First-principles data

r²SCAN gives Ca2Ir3Ge5 (Ibam) a states at the Fermi level per eV per atom of its element (Ca 3d) of 0.23, a states at the Fermi level per eV per atom of its element (Ir 5d) of 0.37, a states at the Fermi level per eV per atom of its element (Ge 4s) of 0.040 and a states at the Fermi level per eV per atom of its element (Ge 4p) of 0.27.